formula, symmetry, case, theory, result, measured
MoNb8Se, C2/m, -, r²SCAN+rVV10, volumetric mass density 8.69 g/cc; decomposition energy (negative if stable) 66 meV atom⁻¹; crystal binding energy relative to isolated atoms 6.43 eV atom⁻¹; N(EF) 0.91 per eV per atom, -
TlNi2As2, I4/mmm, -, r²SCAN+rVV10, volumetric mass density 8.16 g/cc; decomposition energy (negative if stable) 90 meV atom⁻¹; crystal binding energy relative to isolated atoms 3.82 eV atom⁻¹; N(EF) 0.52 per eV per atom, -
SnIr2LaSi, P4/nmm, -, DFT-PBE, volumetric mass density 11.02 g/cc; decomposition energy (negative if stable) 100 meV atom⁻¹; crystal binding energy relative to isolated atoms 6.07 eV atom⁻¹; N(EF) 0.69 per eV per atom, -
Cd3AgCsS4, R3m, -, DFT-r2SCAN, volumetric mass density 4.93 g/cc; decomposition energy (negative if stable) 39 meV atom⁻¹; crystal binding energy relative to isolated atoms 2.85 eV atom⁻¹, -
strontium diazide, Fddd, -, DFT-r2SCAN, volumetric mass density 2.73 g/cc; decomposition energy (negative if stable) 60 meV atom⁻¹; crystal binding energy relative to isolated atoms 4.59 eV atom⁻¹, density = 2.73 g/cm³
Li2Fe3O5, C2/m, -, r²SCAN+U, volumetric mass density 4.63 g/cc; decomposition energy (negative if stable) 26 meV atom⁻¹, -
Pb2NaIO6, P21/c, -, DFT-r2SCAN, volumetric mass density 7.77 g/cc; decomposition energy (negative if stable) -37 meV atom⁻¹; crystal binding energy relative to isolated atoms 3.57 eV atom⁻¹, -
BiTlO2, C2/c, -, r²SCAN+rVV10, volumetric mass density 9.05 g/cc; decomposition energy (negative if stable) 31 meV atom⁻¹; crystal binding energy relative to isolated atoms 3.73 eV atom⁻¹, -
W2ReB6, Cmcm, no spin, DFT-PBE, volumetric mass density 12.08 g/cc; crystal binding energy relative to isolated atoms 7.29 eV atom⁻¹; N(EF) 0.26 per eV per atom, -
CrThS3, Pnma, -, DFT-r2SCAN, volumetric mass density 6.07 g/cc; decomposition energy (negative if stable) -8 meV atom⁻¹; crystal binding energy relative to isolated atoms 5.41 eV atom⁻¹, -
Ac2CoInO6, Fm-3m, no spin, r²SCAN+U, volumetric mass density 9.35 g/cc, -
IrOsUSi2, P4/nmm, -, DFT-r2SCAN, volumetric mass density 13.39 g/cc; decomposition energy (negative if stable) 62 meV atom⁻¹; crystal binding energy relative to isolated atoms 6.80 eV atom⁻¹; N(EF) 0.68 per eV per atom, -